DFT results

Q: What does DFT-LDA give for the (11-20) surface of GeSnSTe (R3m) (6.3 Å film) (remark: doubtful: it includes the strain energy of another functional's geometry)?
A: The surface energy is 0.47 J/m2.

Task: estimate the PBE+D3 result for rhombohedral Zn2PI (R3m).
Answer: electron effective mass 0.16 m_e

Task: estimate the GGA-PBE result for a (100)-oriented B19 MoIr surface (Pmma) (6.7 Å thick film).
Answer: surface energy 2.62 J/m2

Task: estimate the GGA-PBEsol result for Ge5Si (Cm) (under +1% of biaxial strain in the (001) plane).
Answer: lattice constant a 6.889 Å, lattice constant b 12.09 Å and lattice constant c 4.036 Å

Q: What does r²SCAN give for the (110) surface of Sc4InN5 (I4/mmm) (9.0 Å film)?
A: The surface energy is 1.25 J/m2.

Task: estimate the r²SCAN result for a substitutional Br impurity at the Cl site (site 4 of 8) in triclinic ordered Mg0.25Zn0.75Cl2 (P1) (1/16 substitution).
Answer: lattice constant a 6.175 Å, lattice constant b 6.522 Å and mean distance from the doped site to its 2 nearest neighbours 2.408 Å

Q: What does PBE0@PBE give for a two-dimensional (2D) nanosheet of rhombohedral AsSbSTe2 (R3m) (1 monolayer)?
A: The ionization potential is 5.33 eV.

Task: estimate the AM05 result for a thin (100)-oriented layer of TaW (~8 Å thick).
Answer: density of states within about 0.2 eV of the Fermi level 1.037 states/eV per atom

Task: estimate the GGA-PBEsol result for W on a lattice site in cubic Cu (copper) (Fm-3m) (1/27 substitution).
Answer: density of states within about 0.4 eV of the Fermi level 0.477 states/eV per atom

Task: estimate the rev-vdW-DF2 result for PbHgSe2 (R3m).
Answer: hole mass (harmonic mean over directions) 0.848 m_e

Q: What does DFT-LDA give for a (001)-oriented pyrite platinum diphosphide surface (8.6 Å thick film) (remark: doubtful: it includes the strain energy of another functional's geometry)?
A: The surface energy is 1.91 J/m2.

Task: estimate the GGA-PBE result for a (010)-oriented surface of orthorhombic SnS (tin monosulfide) (Pnma) (8.1 Å thick film).
Answer: ionization potential 5.10 eV
Experimentally, SnS (Pnma) has an ionisation energy of 4.71 eV (single crystal, 300 K, XPS).

Q: What does r²SCAN+rVV10 give for Ba3Sc2O6 (I4/mmm)?
A: The formation energy is -3.40 eV/atom.

Q: What does GGA-PBE give for tetragonal InSn3 (I4/mmm)?
A: The volume is 27.9 Å³/atom.

Task: estimate the PBE0 result for In2Ga3P5 (Cm).
Answer: theoretical widest gap near the Fermi level 2.498 eV and theoretical gap between filled and empty levels 2.498 eV
As measured, Ga0.6In0.4P (alloy, F-43m) has a band gap of 1.85 eV (approximate; 30-35 nm film made by In ion implantation of GaP(111) and annealing).

Q: What does GGA-PBE give for a (010)-oriented orthorhombic TaWO4 surface (Cmmm) (7.1 Å thick film)?
A: The work function is 5.19 eV.

Task: estimate the GGA-PBEsol result for a (010)-oriented orthorhombic GaAl2P3 surface (Imm2) (11.6 Å thick film).
Answer: electron affinity 4.39 eV

Q: What does GGA-PBEsol give for trigonal ordered Hg0.5Mg0.5Se (P3m1) (remark: doubtful: the gap is so narrow that the bands may be inverted)?
A: The hole mass (harmonic mean over directions) is 0.116 m_e.

Task: estimate the DFT-LDA result for the neutral O self-interstitial in rhombohedral ordered Mg0.5Zn0.5O (R-3m) (-1.6% biaxial strain in the (0001) plane (cubic {111}), 28-atom supercell, referenced to the pure elements).
Answer: formation energy 1.89 eV

Q: What does GGA-PBE give for orthorhombic Al3GaP2N2 (Cmc21)?
A: The energy of mixing from Al3GaN4 and Al3GaP4 in the P63mc structure is 171.6 meV/atom.

Q: What does PET-OMat-S (machine-learned potential) give for a substitutional Al impurity at the Si site (site 1 of 4) in monoclinic GeSi2N4 (Pm) (1/12 substitution)?
A: The substitution energy is 0.44 eV.

Q: What does r²SCAN give for a neutral vacancy on the As sublattice (next to 2 Ga and 2 In) in triclinic In2Ga3Al2As7 (P1) (28-atom cell, chemical potentials of the pure elements) (remark: doubtful: it includes the strain energy of another functional's geometry)?
A: The formation energy is 3.03 eV.

Q: What does GGA-PBEsol give for a (001)-oriented orthorhombic ordered Zr0.2Ti0.8N surface (Immm) (7.6 Å thick film)?
A: The work function is 3.04 eV.

Q: What does GGA-PBEsol give for neutral H in an interstitial position in cubic aluminum fluoride (32-atom supercell)?
A: The net spin moment of the cell is 1 μB and the largest spin moment on one atom is 0.378 μB.

Q: What does MACE-MPA-0 (machine-learned potential) give for hexagonal MnCoAs (P-62m)?
A: The shear modulus (Hill average) is 58.66 GPa, the Young's modulus (Hill average) is 154.4 GPa, the elastic constant C11 is 229.2 GPa, the elastic constant C12 is 96.55 GPa, the elastic constant C13 is 102.3 GPa and the elastic constant C33 is 198.6 GPa.

Q: What does r²SCAN give for a (010)-oriented surface of orthorhombic HfSiO4 (hafnium silicate) (Cmmm) (13.1 Å thick film)?
A: The electron affinity is 5.30 eV.

Task: estimate the DFT-LDA result for a (11-20)-oriented rhombohedral CoNiSi2As2 surface (R3m) (4.1 Å thick film) (remark: doubtful: it includes the strain energy of another functional's geometry).
Answer: surface energy 1.13 J/m2

Q: What does MACE-MPA-0+D3(BJ) (machine-learned potential) give for a neutral Mg-on-Zn antisite in Mg3ZnO4 (Pm-3m) (32-atom cell, from the pure elements)?
A: The formation energy is -2.89 eV.

Q: What does PET-OMat-S (machine-learned potential) give for a (110)-oriented orthorhombic Fe2CoAu surface (Pmmm) (8.7 Å thick film)?
A: The surface energy is 1.50 J/m2.

Task: estimate the PBE0@PBE result for a thin (10-10)-oriented layer of ZnSe (zinc selenide) (approximately 10 Å thick, with O on the outermost Se sites).
Answer: ionization potential 6.60 eV

Q: What does GGA-PBEsol give for a (010)-oriented orthorhombic In2Ga3P2As3 surface (Imm2) (4.1 Å thick film)?
A: The mean distance to the nearest neighbour is 2.399 Å, the distance between the film's outermost nuclei is 5.760 Å and the shortest distance between two atoms is 2.363 Å.

Q: What does GGA-PBEsol give for a neutral Mo-on-Ni antisite defect in tetragonal Sr2NiMoO6 (strontium nickel molybdate) (I4/m) (40-atom supercell)?
A: The net spin moment of the cell is 7.998 μB and the largest spin moment on one atom is 1.511 μB.